Formula; Space group; System; Functional; Remark; Result; observed
NbPI; P3m1; -; PBE+D3(BJ); -; cell volume per atom 21.8 Å³ per atom; -
Cu3TeS3Cl; R3m; -; SevenNet-0 (machine-learned potential); -; lowest zone-centre optic mode frequency (negative when imaginary) 45.64 cm⁻¹; -
ordered Zr₀.₅Hf₀.₅O₂; P2/c; -; DFT-r2SCAN; -; cell volume per atom 14.2 Å³ per atom; -
Si₂As₂O; Cmc2₁; -; SevenNet-0+D3(BJ) (machine-learned potential); doubtful: it relaxed to a cell whose proportions differ from the given one's by over 8%; "Hill shear modulus 14.10 GPa; Young's modulus E in the Hill approximation 36.52 GPa; Poisson's ratio (Hill) 0.295; longitudinal sound speed in the polycrystalline material 3.644 km/s; polycrystalline transverse sound velocity 1.966 km/s; Debye temperature from elastic constants 239.8 K"; -
Ta2O5; Pmm2; +1% uniaxial strain along [001], other dimensions held; DFT-r2SCAN; -; "hole effective mass (harmonic mean over directions) 1.827 m_0; strain energy E_s 1.527 meV per atom; stress along the uniaxial loading direction (positive for tension) 4.330 GPa"; -
KTi2VF10; Fdd2; -; PBE+U; -; E_f -3.53 eV per atom; -
CoPtCu; P3m1; +3% biaxial strain in the (0001) plane; EAM (force field); -; cell volume per atom 12.8 Å³ per atom; -
CrSeTe; P3m1; -; DFT-r2SCAN; -; "electronic density of states near the Fermi level (within about 0.2 eV) 0.423 states/eV per atom; average Fermi velocity 5.557 10⁵ m/s; spin polarisation of the electronic states near the Fermi level 39.74 %; max. atomic spin moment m_s 2.737 μB"; -
NiRuSi₄; R-3m; at 12 GPa; DFT-PBEsol; -; "unit-cell parameter a 3.776 angstrom; lattice parameter c 19.12 angstrom; density ρ 5.740 g/cm³; average nearest-neighbor distance ⟨d_NN⟩ 2.303 angstrom; shortest Ru–neighbor distance in the first coordination shell 2.363 angstrom; maximum first-shell Ru–neighbour separation r_max 2.411 angstrom"; -
Pb3Ti2O7; I4/mmm; -; DFT-PBEsol; -; cell volume per atom 13.1 Å³ per atom; -
Cd₃MnO₄; Pm-3m; -; PET-OMat-S (machine-learned potential); not the ground state; "Hill shear modulus 45.88 GPa; Young's modulus E in the Hill approximation 122.9 GPa; second-order elastic constant C11 183.9 GPa; second-order elastic constant C12 99.84 GPa; second-order elastic constant C44 48.65 GPa"; -
MgO; P42/mnm; -; DFT-r2SCAN; -; "density ρ 2.722 g/cm³; average nearest-neighbor distance ⟨d_NN⟩ 1.949 angstrom; unit-cell parameter a 5.490 angstrom; lattice parameter c 3.263 angstrom; average of the 4 shortest interatomic distances from the Mg site 1.970 angstrom"; MgO (magnesia, Fm-3m): density 3.58 g/cm³